Computed values

surface-bound C6H6 on (10-11)-oriented hexagonal MoSi2 with silicon termination; detailed balance with unit sticking on rev-vdW-DF2 (remark: this method missed its lab check on binding energies); log10 of the desorption rate constant in s⁻¹ (200 °C) 10.4; log10 of the desorption rate constant in s⁻¹ (300 °C) 11.1; log10 of the desorption rate constant in s⁻¹ (400 °C) 11.6
reaction CO* → C* + O* on Si-terminated CoSi2(111) precovered with 16.1 Si per nm², periodic surface cell of 1.12 square nanometres; RPBE//rev-vdW-DF2 (remark: the surface itself rearranges); reverse activation barrier from the separately adsorbed products 1.36 eV